DFT results

1. YbAuSb [P6₃mc, No. 186]: r2SCAN meta-GGA states at Fermi level with spin-orbit coupling 0.25 per eV per atom
2. ZnRh₂Te₄ [Fd3̄m, No. 227]: r²SCAN+rVV10 states at Fermi level with spin-orbit coupling 0.22 per eV per atom
3. ordered Hf₀.₅Ti₁.₅Zn [P4mm, No. 99]: r2SCAN meta-GGA states at Fermi level with spin-orbit coupling 0.87 per eV per atom, cohesive energy with spin-orbit coupling 3.99 eV/atom
4. Sr₂Zn₄GaSn₃ [P4̄m2, No. 115]: r2SCAN meta-GGA states at Fermi level with spin-orbit coupling 0.24 per eV per atom
5. Zr₃PdPt₂Zn₃ [P6̄2m, No. 189]: r2SCAN meta-GGA states at Fermi level with spin-orbit coupling 0.54 per eV per atom
6. Ba₃Au₂ [P3̄m1, No. 164]: r2SCAN meta-GGA states at Fermi level with spin-orbit coupling 0.66 per eV per atom
7. Mg₅WRh₆ [Immm, No. 71]: r2SCAN meta-GGA states at Fermi level with spin-orbit coupling 0.35 per eV per atom, cohesive energy with spin-orbit coupling 4.48 eV/atom
8. Cs₃NaPu₂Br₉ [P3̄m1, No. 164]: r²SCAN+rVV10 states at Fermi level with spin-orbit coupling 0.46 per eV per atom
9. RbPuIrO₆ [C2/m, No. 12]: r2SCAN meta-GGA states at Fermi level with spin-orbit coupling 0.13 per eV per atom
10. La2PtAuZn4 [Amm2]: r2SCAN meta-GGA states at Fermi level with spin-orbit coupling 0.50 per eV per atom
11. Y₂Au [Cmc2₁, No. 36]: r2SCAN meta-GGA states at Fermi level with spin-orbit coupling 0.78 per eV per atom
12. 6H-perovskite Ba₃FeIr₂O₉: r²SCAN+U states at Fermi level with spin-orbit coupling 0.32 per eV per atom
13. Ca₅Sn₃ [I4/mcm, No. 140]: r2SCAN meta-GGA states at Fermi level with spin-orbit coupling 0.27 per eV per atom
14. MgAu14Ge [Amm2]: r2SCAN meta-GGA states at Fermi level with spin-orbit coupling 0.35 per eV per atom
15. Eu3PaO6 [R-3]: r2SCAN meta-GGA states at Fermi level with spin-orbit coupling 1.23 per eV per atom
16. Ta₄C₂AsP [P6̄m2, No. 187]: r2SCAN meta-GGA states at Fermi level with spin-orbit coupling 0.30 per eV per atom
17. BaRhNp₂S₄ [Cmcm, No. 63]: r2SCAN meta-GGA states at Fermi level with spin-orbit coupling 0.39 per eV per atom
18. La₆SbSe₅ [C2/m, No. 12]: r²SCAN+rVV10 states at Fermi level with spin-orbit coupling 0.53 per eV per atom
19. TaVW₄Mo₂ [P4̄m2, No. 115]: r2SCAN meta-GGA states at Fermi level with spin-orbit coupling 0.42 per eV per atom
20. MnCoRuSb [F-43m]: r2SCAN meta-GGA states at Fermi level with spin-orbit coupling 0.32 per eV per atom
21. Cr₂Co₅Ir [Amm2, No. 38]: r2SCAN meta-GGA states at Fermi level with spin-orbit coupling 0.58 per eV per atom, cohesive energy with spin-orbit coupling 4.52 eV/atom
22. La2Ir4AlSn3 [P-4m2]: r2SCAN meta-GGA states at Fermi level with spin-orbit coupling 0.58 per eV per atom
23. Y₅Ga₂Te [I4/mcm, No. 140]: r2SCAN meta-GGA states at Fermi level with spin-orbit coupling 0.69 per eV per atom
24. HfTiV4 [F-43m]: r2SCAN meta-GGA states at Fermi level with spin-orbit coupling 1.31 per eV per atom, cohesive energy with spin-orbit coupling 4.80 eV/atom
25. La₄AuAsSe₂ [P2/m, No. 10]: r²SCAN+rVV10 states at Fermi level with spin-orbit coupling 0.71 per eV per atom
26. VRhIr₂ [Cmcm, No. 63]: r2SCAN meta-GGA states at Fermi level with spin-orbit coupling 0.42 per eV per atom, cohesive energy with spin-orbit coupling 6.18 eV/atom
27. Hf₂ZnSi [P2₁/m, No. 11]: r2SCAN meta-GGA states at Fermi level with spin-orbit coupling 0.50 per eV per atom, cohesive energy with spin-orbit coupling 5.14 eV/atom
28. Pt₃Se₂ [R32, No. 155]: r2SCAN meta-GGA states at Fermi level with spin-orbit coupling 0.37 per eV per atom
29. La₂Rh₃Ir₃B₄ [P2/m, No. 10]: r2SCAN meta-GGA states at Fermi level with spin-orbit coupling 0.40 per eV per atom, cohesive energy with spin-orbit coupling 6.33 eV/atom
30. Fe₄InSb₁₂ [Im3̄, No. 204]: r2SCAN meta-GGA states at Fermi level with spin-orbit coupling 0.21 per eV per atom
31. BaAu2InGe [P4/nmm]: r2SCAN meta-GGA states at Fermi level with spin-orbit coupling 0.43 per eV per atom
32. HfIr₄Zn₂Sn [P4/mmm, No. 123]: r2SCAN meta-GGA states at Fermi level with spin-orbit coupling 0.24 per eV per atom